DFT results

## strontium pyroborate (P-1)
hybrid DFT (HSE06) results
computed energy gap: 5.8 eV